DFT results

amorphous 1:4:1 indium-gallium-zinc oxide, Zn atom (bonded to 4 O; 3.86 Å from the defect) at an O vacancy (charge +2; the missing O was bonded to 2 Ga and 1 Zn; nearest metals Zn at 2.0 Å, Ga at 2.3 Å, Ga at 2.6 Å, In at 3.0 Å and Ga at 3.7 Å) by LAK on r2SCAN geometries (remark: such values missed their lab check; a learned potential made the glass; includes a lasting rearrangement of the glass) → electric quadrupole interaction constant C_Q(⁶⁷Zn) -15.1 MHz
cleavage of N₂O* into NO* and N* on the (111) face of rhodium predosed with 2.5 Me-amd per square nanometre, 1.57 nm² cell, Me-amd: N,N'-dimethylacetamidinate by optB88-vdW//rev-vdW-DF2 (remark: the same calculation in rev-vdW-DF2 missed its lab check on clean surfaces' barriers; the clean surface's cell may differ in width) → change in apparent activation energy relative to the clean surface, both measured from the gas phase -0.31 eV
amorphous In-Ga-Zn oxide (In:Ga:Zn = 1:1:2), H atom (of a hydroxyl; nearest O at 0.970 and 2.43 Å; its O has In at 2.18 Å (which has 6 O), In at 2.19 Å (6 O)) at interstitial H (charge +1; as a hydroxyl; nearest metals In at 2.7 Å, In at 2.8 Å, Zn at 2.9 Å, Zn at 2.9 Å and Ga at 3.1 Å) by LAK on r2SCAN geometries (remark: such values missed their lab check, which had only other elements; a learned potential made the glass) → nuclear quadrupole coupling constant C_Q of ²H 0.290 MHz, asymmetry ηQ of the quadrupole coupling tensor 0.03
solid Al2Cu2(OiPr)10, P21/c molecular crystal, primitive cell of 2 formula units, disorder represented by an ordered model by rev-vdW-DF2 → D_calc 1.256 g/cm³, unique-axis lattice constant 15.811 Å
AlP (space group #216), under uniaxial tension along [100], all other stress components relaxed by DFT (r2SCAN) (remark: past the first instability in r2SCAN) → σ_true (tension, ε = 32.5%) 34.0 GPa, σ_true (tension, ε = 35%) 34.5 GPa, σ_true (tension, ε = 37.5%) 34.6 GPa, σ_true (tension, ε = 40%) 33.7 GPa
amorphous In-Ga-Zn oxide (In:Ga:Zn = 5:1:6), Zn atom (bonded to 4 O; 2.45 Å from the defect) at interstitial H (charge +1; as a hydroxyl; nearest metals Zn at 2.4 Å, Zn at 2.4 Å, In at 2.6 Å, Ga at 2.7 Å and In at 2.9 Å) by DFT (r2SCAN) (remark: such values missed their lab check; a learned potential made the glass) → electric quadrupole interaction constant C_Q(⁶⁷Zn) -15.1 MHz, asymmetry ηQ of the quadrupole coupling tensor 0.69
interstitial Co in amorphous SnO₂, charge state +2, EF at midgap, averaged over the lowest-energy site of each cell by HSE06 on r2SCAN geometries (remark: not checked against measurements; a learned potential made the glass) → solution energy relative to a free Co atom -7.66 eV
dissociation of adsorbed SiHI₃ into adsorbed SiI₃ and adsorbed H on the Si-terminated (021) surface of ZrSi₂ (c < a < b setting) by rev-vdW-DF2 (remark: not checked against measurements) → ΔE_rxn (species adsorbed separately) -1.30 eV
ordered monolayer of NbOI₂-type TaOBrI with alternating Br and I bridges whose metals pair up across Br, optimized from a polar starting geometry by DFT (PBEsol) (remark: not checked against measurements; it has no polar well) → absolute VBM position (referenced to the vacuum above) -5.254 eV, conduction band edge with respect to the vacuum level above the slab -4.439 eV
HfZrO₄ (space group #7), W-vacancy pair (W(Hf)–v(Zr)), polar orthorhombic phase, Hf and Zr in alternate (001) planes, charge -1, spin 1/2, about C1 symmetry, nucleus: W with 7 O at 1.82 to 2.38 Å, part of the defect, 4.86 Å from the atom with the most spin by PBEsol on HSE06 geometries (remark: this charge is never the stable one) → site spin magnetisation (Voronoi-cell integration) 0.000 electrons
interstitial H near the interface of Hf0.5Zr0.5O2/SiO2 on Si(001), 0.6 Å into the amorphous SiO2 from interface 2, the first interface of SiO2 with Hf0.5Zr0.5O2, bonded to 1 O at charge +1, bonded to 1 Hf at charge -1, Fermi level at the VBM of Si, against H2 molecules by DFT (r2SCAN) (remark: one site in one model; not checked against measurements) → E_f (q = +1) 0.09 eV
pyridine adsorbed on bare Si(111), with adatoms and rest atoms (2×2), molecular adsorbate, areal density 0.65 nm⁻² by r2SCAN+rVV10 → substrate deformation energy E_def,sub 0.66 eV, E(adsorbate in adsorbed geometry) − E(relaxed free adsorbate) 1.57 eV, interaction energy of the deformed adsorbate and surface -3.66 eV, E_ads,nl (nonlocal dispersion part of the adsorption energy) -0.36 eV
Σ5 (310) symmetric tilt grain boundary about the [001] axis in L12 Al₃Sc, with Mg substituting for Sc, segregant areal density 1.89 nm^-2 by DFT (r2SCAN) → minimum Mg-Al internuclear distance 2.94 Å, minimum Mg-Sc internuclear distance 3.26 Å, Δδn (normal expansion, relative to clean GB) -0.05 Å
amorphous In-Zn oxide (In:Zn = 2:1), O atom (bonded to 2 In and 1 Zn; to 3 In and 1 Zn without the defect; 3.45 Å from the defect) at an O vacancy holding two H (charge +2; as one H on metal and a hydroxyl; the missing O was bonded to 4 In; nearest metals In at 1.9 Å, In at 2.4 Å, In at 2.5 Å, In at 2.9 Å and Zn at 3.5 Å) by LAK on r2SCAN geometries (remark: such values missed their lab check; a learned potential made the glass) → C_Q(¹⁷O) 3.25 MHz
an N vacancy near the interface of Si3N4 on the polar faces of Al0.25Ga0.75N, 0.8 Å into the Al0.25Ga0.75N from interface 2, the N face, (000-1), of Al0.25Ga0.75N against Si3N4, total charge +1, reaction: the N vacancy + H2 → 2 H on its cations by DFT (r2SCAN) (remark: one path at one site in one model; the start was held apart, and is no minimum; the H2 is bound to the site; a doubtful saddle; no saddle lies above both ends; more than one step, with one saddle converged; the path dips below its end; only H's modes are counted; not checked against measurements) → ZPE correction to Ea,fwd with ordinary hydrogen (protium) 0.000 eV, zero-point correction to the forward migration or reaction barrier for ²H 0.000 eV, zero-point contribution to the barrier of the back reaction with hydrogen -0.020 eV, zero-point vibrational energy correction to the reverse activation barrier, deuterium isotope -0.014 eV, ΔZPE of reaction for H 0.020 eV, ΔE_ZPE (reaction, D) 0.014 eV
the product complex of the gas-phase protolysis Zr(N(CH3)2)4 + HCl → Zr(N(CH3)2)3Cl + HN(CH3)2, singlet by ωB97X-D3(BJ) → r_Zr–N (bond cleaved in the reaction) 2.52 Å, MBO(Zr–N) for the bond broken during the reaction 0.26, r_H–Cl (bond cleaved in the reaction) 3.03 Å, MBO(H–Cl) for the bond broken during the reaction 0.00, Zr-Cl internuclear distance for the bond formed in going from reactants to products 2.45 Å, Mayer bond order of the new Zr–Cl bond made by the reaction 0.93
oxygen-deficient Hf₀.₇₅Zr₀.₂₅O₂ in the antipolar Pbca phase, with 6.25% of oxygen sites empty and no charge compensation, stress-free, Hf₂₄Zr₈O₆₀ SQS supercell, one configuration by DFT (PBEsol) (remark: not checked against measurements) → theoretical bandgap (counting any defect levels) 0.90 eV
α-Al2O3 (space group R-3c), Cl on O's site next to F on O's site, in its lowest form at each charge by hybrid DFT (HSE06) (remark: not checked against measurements) → ΔEf (q = -2, EF = E_VBM) at a hydrostatic volume change ΔV/V0 = -1.5% 674 meV, ΔEf (q = -2, EF = E_VBM) at a hydrostatic volume change ΔV/V0 = +1.5% -674 meV, ΔE_form (-2% biaxial strain, (001) plane, q = -2, EF at VBM) 1477 meV, ΔE_form (+2% biaxial strain, (001) plane, q = -2, EF at VBM) -2091 meV, formation enthalpy change of the defect in charge state -2 with uniaxial loading along [100] to -1% strain, preferred orientation, Fermi energy at the valence-band edge 132 meV, formation enthalpy change of the defect in charge state -2 with uniaxial loading along [100] to +1% strain, preferred orientation, Fermi energy at the valence-band edge -472 meV
B4 ZnO, N-Li pair (N(O)–Liᵢ), charge +1, spin 1/2, about Cs symmetry, nucleus: Zn with 3 O at 1.93 to 1.94 Å and 1 N at 2.18 Å, 2.18 Å from the atom with the most spin by DD-PBE0 on HSE06 geometries → CQ(⁶⁷Zn) 35.3 MHz, site spin magnetisation (Voronoi-cell integration) 0.064 electrons
m-ZrO₂, Ta-O pair (Ta(Zr)–Oᵢ), charge 0, spin 1/2, about C1 symmetry, nucleus: O with 1 O at 2.03 Å and 3 Zr at 2.10 to 2.21 Å, 2.03 Å from the atom with the most spin by hybrid DFT (HSE06) (remark: this charge is never the stable one) → ¹⁷O A-tensor eigenvalue of smallest magnitude 14.9 MHz, intermediate-magnitude principal value of the ¹⁷O hyperfine tensor 15.7 MHz, largest-magnitude principal value of the ¹⁷O hyperfine tensor -187 MHz, core contribution to the ¹⁷O Fermi contact term 58.9 MHz
SiGe:Mn (F-43m, N_Mn = 7.3×10²⁰ cm⁻³, 3.12% of Ge sites), neutral dopants arranged periodically in an ordered alloy, fixed undoped r2SCAN cell, without spin-orbit interaction by TASK on r2SCAN geometries (remark: not checked against measurements; its carriers are neither clearly free nor bound) → L-valley offset from the conduction band edge in the undoped material 0.541 eV, shift of the L-point conduction band valley relative to EC after doping 0.054 eV
reactant complex of the gas-phase protolysis Ir(Me-amd)(CO)2 + HCl → IrCl(CO)2 + HMe-amd, singlet; HMe-amd: N,N'-dimethylacetamidine, Me-amd: N,N'-dimethylacetamidinate by ωB97X-D3(BJ) → ΔS with respect to the free reactants at 298 K and 1 bar -138.9 J/(mol K), Ir–H bond length (additional bond between the reactants) 2.15 Å, MBO of the extra Ir–H bond between the two reactants 0.21, net Hirshfeld charge on the first reactant moiety 0.11 e
α-cristobalite SiO₂(101) surface with 4.9 single silanol groups per nm², band of the Hf-N stretch of N bonded to two C and Hf (mixed with the skeletal bend at N bonded to two C and Hf; the lower in wavenumber of 2 such; one mode per cell) at the reacting site after the step O-H* + HfCp(NMe2)3 → O-Hf(C5H5)(NMe2)2* + HNMe2, A_cell = 1.6 nm² by DFT (PBEsol) (remark: the product may have lower forms) → mean length of the bonds involved in the stretch 2.143 Å
the gas-phase ligand exchange SiH2(CH3)(N(CH3)2) + BH3 → SiH3N(CH3)2 + BH2CH3 by transition-state theory with Eckart tunneling on PBE0-D3(BJ)//ωB97X-D3(BJ) (remark: not checked against measurements) → log10 k_HPL at 100 °C (k in cm³/molecule/s) -16.2, log10 k_HPL at 200 °C (k in cm³/molecule/s) -15.8, log10 k_HPL at 300 °C (k in cm³/molecule/s) -15.5, log10 k_HPL at 400 °C (k in cm³/molecule/s) -15.3